Calculated properties

SrMgPdAg in R3m by DFT-PBEsol => density of states N(E) averaged over approximately E_F ± 0.4 eV 0.387 states/eV per atom
HfRe3S4Te4 in R3m by r2SCAN+rVV10 => density of states N(E) averaged over approximately E_F ± 0.4 eV 0.430 states/eV per atom
URhAl in P-62m, silver on the rhodium site (Ag_{Rh}) (next to 6 Al and 3 U), 1/9 substitution by DFT-HSE06 => density of states N(E) averaged over approximately E_F ± 0.4 eV 0.476 states/eV per atom, near-E_F spin polarization 5.73 %, total spin magnetic moment of the cell 20.07 μ_B, largest atomic spin magnetic moment 1.987 μ_B
Ca2Cu4Zn3Al in P-4m2, neutral zinc-site vacancy (V_{Zn}) (5-fold site), 30-site supercell by WC => density of states N(E) averaged over approximately E_F ± 0.4 eV 0.437 states/eV per atom
CrTiCN in P-1, neutral antisite carbon on the nitrogen sublattice (C_{N}), 32-site supercell by DFT-r2SCAN (remark: doubtful: the result may owe much to the strain of another method's geometry) => density of states N(E) averaged over approximately E_F ± 0.4 eV 0.256 states/eV per atom, near-E_F spin polarization -5.00 %, total spin magnetic moment of the cell 0.303 μ_B
Pt2In3 in P-3m1, beryllium on the indium site (Be_{In}) (11-fold site), 1/18 substitution by rMS-RPBEl => density of states N(E) averaged over approximately E_F ± 0.4 eV 0.243 states/eV per atom
CdBiSb in P1, neutral cadmium-site vacancy (V_{Cd}) (site 2 of 2), 36-site supercell by DFT-HSE06 => density of states N(E) averaged over approximately E_F ± 0.4 eV 0.319 states/eV per atom
Mg2Ir5CoB2 in P4/mbm, neutral cobalt-site vacancy (V_{Co}), 40-site supercell by DFT-PBEsol => density of states N(E) averaged over approximately E_F ± 0.4 eV 0.626 states/eV per atom, near-E_F spin polarization -21.04 %, total spin magnetic moment of the cell 7.354 μ_B, largest atomic spin magnetic moment 1.893 μ_B
Sr2NbO4 in I4/mmm, neutral O vacancy (next to 1 Nb), 35-atom cell by DFT-PBEsol => density of states N(E) averaged over approximately E_F ± 0.4 eV 0.317 states/eV per atom
Ti2Rh in Cmcm, neutral Ti vacancy (next to 6 Rh and 8 Ti), 36-atom cell by DFT-r2SCAN => density of states N(E) averaged over approximately E_F ± 0.4 eV 0.846 states/eV per atom
V4Ru3Co in P4/mmm, iron on the ruthenium site (Fe_{Ru}) (8-fold site), 1/12 substitution by r2SCAN+rVV10 => density of states N(E) averaged over approximately E_F ± 0.4 eV 0.971 states/eV per atom, near-E_F spin polarization 44.05 %, total spin magnetic moment of the cell 16.61 μ_B, largest atomic spin magnetic moment 2.196 μ_B
LaY14Zr in P4/mmm by DFT-r2SCAN => density of states N(E) averaged over approximately E_F ± 0.4 eV 1.556 states/eV per atom
TiRu4Al3 in I4/mmm by DFT-HSE06 => density of states N(E) averaged over approximately E_F ± 0.4 eV 0.534 states/eV per atom
Ni4AuAl3 in P4/mmm, neutral gold-site vacancy (V_{Au}), 32-site supercell by BLYP (remark: doubtful: the average over energy may be far from the value at the Fermi level itself, and can even change the other way) => density of states N(E) averaged over approximately E_F ± 0.4 eV 0.473 states/eV per atom
TiNi5As in P4/mmm, neutral antisite arsenic on the nickel sublattice (As_{Ni}) (10-fold site), 28-site supercell by DFT-PBEsol => density of states N(E) averaged over approximately E_F ± 0.4 eV 0.614 states/eV per atom
NbCo4Al in F-43m, cadmium on the aluminum site (Cd_{Al}), 1/4 substitution by HSE12s => density of states N(E) averaged over approximately E_F ± 0.4 eV 0.239 states/eV per atom, near-E_F spin polarization 15.12 %, total spin magnetic moment of the cell 23.3 μ_B, largest atomic spin magnetic moment 2.255 μ_B
RhCo6Pt in P4/mmm, palladium on the platinum site (Pd_{Pt}), 1/4 substitution by DFT-r2SCAN => density of states N(E) averaged over approximately E_F ± 0.4 eV 0.764 states/eV per atom, near-E_F spin polarization -66.30 %, total spin magnetic moment of the cell 53.03 μ_B, largest atomic spin magnetic moment 2.105 μ_B
Ca2MgPd3Sb4 in P-4m2, cadmium on the calcium site (Cd_{Ca}), 1/8 substitution by SG4 => density of states N(E) averaged over approximately E_F ± 0.4 eV 0.376 states/eV per atom
UNi4Al in F-43m, Tl substituting for Al, 1 in 4 by DFT-HSE06 => density of states N(E) averaged over approximately E_F ± 0.4 eV 0.706 states/eV per atom
Ir5Rh3 in Cmmm, neutral rhodium-site vacancy (V_{Rh}) (next to 8 Ir and 4 Rh), 32-site supercell by v2-sregTM => density of states N(E) averaged over approximately E_F ± 0.4 eV 1.089 states/eV per atom
Y2PTe in R3m by DFT-r2SCAN => density of states N(E) averaged over approximately E_F ± 0.4 eV 0.419 states/eV per atom
TaFe4Cd in F-43m by DFT-PBEsol => density of states N(E) averaged over approximately E_F ± 0.4 eV 0.802 states/eV per atom, near-E_F spin polarization -6.88 %, largest atomic spin magnetic moment 1.659 μ_B
TaNb4Si3 in C2/c, neutral antisite tantalum on the niobium sublattice (Ta_{Nb}), 32-site supercell by DFT-HSE06 => density of states N(E) averaged over approximately E_F ± 0.4 eV 0.409 states/eV per atom
Zr3PtNi2Zn3 in P31m, neutral zirconium-site vacancy (V_{Zr}), 27-site supercell by r2SCAN+rVV10 => density of states N(E) averaged over approximately E_F ± 0.4 eV 0.658 states/eV per atom
MnFe3Si4 in R3, gallium on the silicon site (Ga_{Si}) (next to 6 Fe, 1 Mn and 6 Si), 1/16 substitution by DFT-r2SCAN => density of states N(E) averaged over approximately E_F ± 0.4 eV 0.492 states/eV per atom, near-E_F spin polarization -53.35 %, total spin magnetic moment of the cell 22.08 μ_B, largest atomic spin magnetic moment 2.485 μ_B
MoN in P31c, zirconium on the molybdenum site (Zr_{Mo}) (site 1 of 2), 1/16 substitution by DFT-HSE06 => density of states N(E) averaged over approximately E_F ± 0.4 eV 0.317 states/eV per atom
ZrNb2Si2C5 in P3m1, As substituting for C (next to 4 Nb), 1 in 20 by AM05 => density of states N(E) averaged over approximately E_F ± 0.4 eV 0.257 states/eV per atom
Ti5In2Bi in I4/mmm, Tl substituting for In, 1 in 8 by TASK => density of states N(E) averaged over approximately E_F ± 0.4 eV 0.746 states/eV per atom
Ba3Au4Cu2 in C2/m, iron on the copper site (Fe_{Cu}), 1/6 substitution by DFT-r2SCAN => density of states N(E) averaged over approximately E_F ± 0.4 eV 0.441 states/eV per atom, near-E_F spin polarization -10.05 %, total spin magnetic moment of the cell 3.018 μ_B, largest atomic spin magnetic moment 3.103 μ_B
La2FeNiGe4 in Amm2, neutral Ni vacancy, 32-atom cell by r2SCAN+rVV10 => density of states N(E) averaged over approximately E_F ± 0.4 eV 0.508 states/eV per atom, near-E_F spin polarization -20.78 %, total spin magnetic moment of the cell 9.623 μ_B, largest atomic spin magnetic moment 2.400 μ_B
LaAuAl in Imm2, neutral antisite lanthanum on the gold sublattice (La_{Au}), 24-site supercell by DFT-HSE06 => density of states N(E) averaged over approximately E_F ± 0.4 eV 0.560 states/eV per atom
WTi3Mo2C6 in C2/m by DFT-HSE06 => density of states N(E) averaged over approximately E_F ± 0.4 eV 0.245 states/eV per atom